{"formula": "homogeneous gas-phase protolytic reaction between SnCl2 and CH3OH producing Sn(CH3O)Cl and HCl", "xc": "collision-limit rate theory on ωB97M-V//ωB97X-D3(BJ)", "remark": "this method missed its lab check on rates; no saddle was found, and the real rate may be far lower", "decadic logarithm of an upper limit on the reaction rate constant in cm³ per molecule per second at 100 °C in the high-pressure limit": -17.0, "decadic logarithm of an upper limit on the reaction rate constant in cm³ per molecule per second at 200 °C in the high-pressure limit": -15.5, "decadic logarithm of an upper limit on the reaction rate constant in cm³ per molecule per second at 300 °C in the high-pressure limit": -14.6, "decadic logarithm of an upper limit on the reaction rate constant in cm³ per molecule per second at 400 °C in the high-pressure limit": -13.9}
{"formula": "protolytic cleavage of a ligand from PtCl2(CO)2 by HN(CH3)2 yielding Pt(N(CH3)2)Cl(CO)2 and HCl in the gas phase", "xc": "collision-limit rate theory on r²SCAN-D4//ωB97X-D3(BJ)", "remark": "the same calculation in ωB97M-V missed its lab check on rates; no saddle was found, and the real rate may be far lower", "decadic logarithm of an upper limit on the reaction rate constant in cm³ per molecule per second at 100 °C in the high-pressure limit": -21.9, "decadic logarithm of an upper limit on the reaction rate constant in cm³ per molecule per second at 200 °C in the high-pressure limit": -19.5, "decadic logarithm of an upper limit on the reaction rate constant in cm³ per molecule per second at 300 °C in the high-pressure limit": -18.0, "decadic logarithm of an upper limit on the reaction rate constant in cm³ per molecule per second at 400 °C in the high-pressure limit": -16.8}